DFT results

[rev-vdW-DF2] the reaction Ir(C2H4)2* → Ir(C2H4)* + C2H4* on Ir(211) (remark: this method missed its lab check): forward activation barrier from the adsorbed reactant = 0.13 eV
[optB88-vdW//rev-vdW-DF2] Magnéli phase Ti₄O₇ (remark: open d shells are described poorly without a U; only collinear orders in a small cell were searched): total magnetization per formula unit = 0.66 μ_B, max. atomic moment = 0.24 μ_B
[r2SCAN+rVV10] initially bare Pt(111), after adsorbing 22.5 O per nm², reaction H2O(g) → O(surface) + H2(g), 0.80 nm² cell (remark: this method missed its lab check; a rebuilt layer, which a real surface needn't reach; r2SCAN+rVV10's magnetism here may be an artefact): mean ΔE_rxn from zero up to this coverage = 1.63 eV
[ωB97M-V//ωB97X-D3(BJ)] gaseous SiMeCl2, name: dichloro(methyl)silicon: Si 3p weight in the excess-electron MO of the relaxed anion = 40 %, Si 3s weight in the excess-electron MO of the relaxed anion = 26 %, Cl 3p weight in the excess-electron MO of the relaxed anion = 18 %, C 2p weight in the excess-electron MO of the relaxed anion = 7 %, excess-electron orbital RMS radius (optimised anion) = 1.9 Å
[RPBE + transition-state theory with r2SCAN vibrations] LuAl₃ (Pm3̄m), vacant Lu site (Va_Lu) (remark: the same calculation in r2SCAN missed its lab check on diffusion in compounds; a lower path may exist): lg D of the migrating defect, D in cm² s⁻¹, 300 °C = -26.3
[HSE06 on r2SCAN geometries] additional rhodium atom in the amorphous Al₂O₃ matrix, charge 0, mean over cells' lowest sites (remark: not checked against measurements; a learned potential made the glass): dissolution energy with respect to a free Rh atom = -1.56 eV
[ωB97M-V//ωB97X-D3(BJ)] reaction CoS₂(g) + e⁻ → CoS⁺(g) + S⁻(g) + e⁻ (remark: not checked against measurements; a ground state's spin is unsure): thermodynamic threshold energy at 0 K = 8.79 eV
[r2SCAN+rVV10//rev-vdW-DF2] reaction Ni(cyclo[CCHCHCHCH])(CH2CHCH2)* → Ni(CH2CHCH2)* + cyclo[CCHCHCHCH]* on Ni-terminated δ-Ni2Si(100) (axes b < a < c) (remark: the same calculation in rev-vdW-DF2 missed its lab check): forward activation barrier from the adsorbed reactant = 0.51 eV
[RPBE on r2SCAN+rVV10 geometries] lone Cu atom on a substrate-free pristine 1H-MoSe₂ single layer (remark: not checked against measurements): through-plane migration barrier across the sheet from the landing site = 2.45 eV
[ωB97M-V//ωB97X-D3(BJ)] gas-phase DEA reaction IrOBr₄ + e⁻ → IrBr₄⁻ + O (remark: not checked against measurements; unsure, as CCSD(T) disagrees): thermodynamic threshold energy at 0 K = -1.70 eV
[HSE06 hybrid DFT] cubic In₂O₃, N–Si complex (N_O–Si_In), charge +3, spin 1/2, on the In site with 6 O at a mean 2.19 Å, about C1 symmetry, nucleus: O with 1 Si at 1.82 Å and 3 In at 2.20 to 2.33 Å, 2.7 Å from the atom with the most spin: ¹⁷O Fermi contact term = -10.9 MHz, A_dip(¹⁷O) (A∥ = A_iso + 2A_dip) = -4.36 MHz, electric quadrupole interaction constant eQV_zz/h of O-17 = -2.94 MHz, EFG asymmetry (Vxx − Vyy)/Vzz = 0.74, N↑ − N↓ in the atom's Voronoi cell = 0.025 electrons, Ns↑ − Ns↓ in the atom's PAW sphere = 0.001 electrons
[B3LYP-D4/C-PCM] third transition state in the aqueous cleavage of the Si-O bond of Si(OH)2F-OSi(OH)3 (a cluster model of SiO2) by HF with H3O⁺, 3 further explicit waters, etchant at 1 mol/L, its parts already together, associative path; at this point: Si-O breaks: silicon–oxygen separation along the bond to the leaving group = 2.579 Å, magnitude of the imaginary wavenumber = 69 cm⁻¹
[RPBE at r2SCAN's lattice] AlN, C at an interstitial site (Cᵢ), charge +4, C3v symmetry, local vibrational mode: the 2nd highest of 2, mostly of atoms other than the defect's C: harmonic vibrational frequency = 934 cm⁻¹
[r2SCAN molecular dynamics] H-terminated Si(111) (initially one H per surface Si) with 7.8 H atoms per nm² replaced by Cl, recoil ejection of Cl from the surface, kick along the outward normal to the Cl atom, which has 1 Cl-Si bond to the surface and is outermost, 1.15 nm² cell at 0 K, one trajectory after a recoil of 4.972 eV: m(Cl) within the atomic spheres at t = 10.26 fs = 0.00 μ_B, m(Cl) within the atomic spheres at t = 23.04 fs = 0.00 μ_B, m(Cl) within the atomic spheres at t = 39.4 fs = 0.00 μ_B, m(Cl) within the atomic spheres at t = 57.49 fs = 0.39 μ_B, m(Cl) within the atomic spheres at t = 85.31 fs = 0.46 μ_B
[r2SCAN molecular dynamics] clean Ru(0001) surface after addition of 5.3 H/nm², recoil ejection of H from the surface, kick along the outward normal to the H atom, which has 3 H-Ru bonds to the surface and is outermost, 0.76 nm² cell at 0 K (remark: not checked against measurements): estimated outward kinetic energy of the ejected H atom after a recoil of 3.034 eV = 0.08 eV, estimated outward kinetic energy of the ejected H atom after a recoil of 4.419 eV = 1.47 eV
[transition-state theory on optB88-vdW//r2SCAN+rVV10] amorphous SiO₂ with 4.1 OH per 100 Å² of surface, reaction O-[C8H11O2Si]* + MoO2Cl2 → O-MoOCl2(O[C8H11O2Si])* at a full inhibitor layer of trimethoxy(phenyl)silane (bound by SiPh(OMe)3 + H* → SiC8H11O2* + CH4O; 2.1 per nm²), 1.45 nm² cell, gas at 10 Pa (remark: not checked against measurements; one patch of a glass that a learned potential made; the slab has a lower form; with estimated vibrations): log10 of the first-order rate constant for reaction of the adsorbed species, in s⁻¹, at 400 °C = 3.1
[GGA-PBEsol] ZrSiO₄ (I4₁/amd), Naᵢ diffusion, path: the lowest for long-range travel along one line, charge +1 (remark: not checked against measurements): minimum eigenvalue of ΔPij = Pij(saddle) − ⟨Pij(ground state)⟩, averaged over orientations, P being the elastic dipole tensor (positive for expansion) = -1.6 eV, intermediate principal value of the saddle-point elastic dipole tensor relative to the orientation-averaged ground state (positive = expansive) = 1.1 eV, largest principal value of the saddle-point elastic dipole tensor relative to the orientationally averaged ground-state dipole tensor (positive for lattice expansion) = 2.1 eV
[transition-state theory on ωB97M-V//r2SCAN+rVV10 (no better than guessing on published processes)] native tungsten oxide, modeled as amorphous WO₃ with 4.1 OH groups per nm², relative to amorphous SiO₂ with 4.1 OH groups per nm², initial uptake of tricarbonyl(trimethylenemethane)ruthenium with no inhibitor, precursor at 10 Pa (remark: r2SCAN+rVV10 missed its lab check on sticking probabilities; first steps on ideal surfaces, not a film's selectivity; one patch of a glass that a learned potential made; the limits are for a further step that takes 1 s or no time; the reference surface relaxed to a lower form; the slab has a lower form; this approach missed its lab check on selectivity): lower limit of the base-10 logarithm of the rate of uptake on oxidised W relative to that on SiO₂ at 250 °C = 0.4, lower limit of the base-10 logarithm of the rate of uptake on oxidised W relative to that on SiO₂ at 350 °C = -2.4, upper limit of log10 of the uptake rate on oxidised W over that on SiO₂ at 250 °C = 1.5, upper limit of log10 of the uptake rate on oxidised W over that on SiO₂ at 350 °C = 3.4
[r2SCAN ΔSCF on HSE06 geometries] amorphous Al₂O₃/amorphous InGaZnO₄ heterostructure, Zn atom (bonded to 4 O at 1.93 to 2.09 Å; 2.1 Å from the defect's centre; 6.8 Å into the amorphous InGaZnO4 from the interface) at an O vacancy (charge +2; 6.4 Å into the amorphous InGaZnO4 from the interface) in a stack (remark: atoms' shifts narrowly missed their lab check; one small model of the interface; includes a wider rearrangement of the stack; atoms move off their sites; the defect has rebonded away from its first site): Zn 2p core-electron binding energy shift (ΔCEBE), zeroed at the interior average of the amorphous InGaZnO₄ film without the defect = 0.41 eV
[rev-vdW-DF2] SiCl₂ on CsCl-structured RuSi(110), mixed Ru/Si termination: vibrational zero-point energy change accompanying adsorption = 0.04 eV, net QTAIM charge on the adsorbate = 0.10 e, adsorbate-induced work function change, one adsorbate per 0.97 nm² = 0.41 eV, maximum harmonic vibrational wavenumber of the adsorbate = 505 cm⁻¹
[r2SCAN meta-GGA] Os (P6₃/mmc), Mo solute (remark: this method missed its lab check on differences between solutes): equilibrium activation enthalpy of vacancy-assisted diffusion, with its most stable site as the zero of energy = 6.48 eV
[HSE06 (relaxed in HSE06) + transition-state theory with r2SCAN prefactors] hydrogen interstitial (H_i) in amorphous Ga-Zn oxide with Ga:Zn = 1:2, 156-atom sample no. 3 (remark: a learned potential made the glass; the activation energy is too high, to judge by measurements): log10(D [cm²/s]) (q = +1, T = 100 °C) = -18.8, log10(D [cm²/s]) (q = +1, T = 200 °C) = -14.8, log10(D [cm²/s]) (q = +1, T = 300 °C) = -12.3, log10(D [cm²/s]) (q = +1, T = 400 °C) = -10.6
[transition-state theory on r2SCAN+rVV10] clean (100)-oriented TiN surface, reaction Ru(dmbd)(CO)3 → Ru(dmbd)(CO)2* + CO* (Ru(dmbd)(CO)3 = tricarbonyl(2,3-dimethylbutadiene)ruthenium) at a full inhibitor layer of butylphosphonic acid (bound by BuPO3H2 → PC4H10O3* + ½ H2; 5.6 per nm²), 1.78 nm² cell, gas at 10 Pa (remark: not checked against measurements; a surface atom is drawn up, over an unknown barrier; from a constrained structure, not a true saddle; its electronic state is in doubt; the final products' energy is unknown; with estimated vibrations): log10 of the net rate per site in s⁻¹ at 150 °C, ignoring competing reactions = -126.4, log10 of the net rate per site in s⁻¹ at 250 °C, ignoring competing reactions = -102.8, log10 of the net rate per site in s⁻¹ at 350 °C, ignoring competing reactions = -86.7
[r2SCAN+rVV10] wurtzite-structure Al₀.₈₃Sc₀.₁₇N with 16.7% of its cation sites occupied by Ga, stress-free, one quasi-random Al32Sc8Ga8N48 cell, lowest unconstrained path found for polarization reversal in 48 formula units: cell volume per cation at the saddle point = 22.54 Å³, axial ratio c/a of the saddle-point configuration = 1.580, theoretical electronic band gap (at the transition state) = 3.50 eV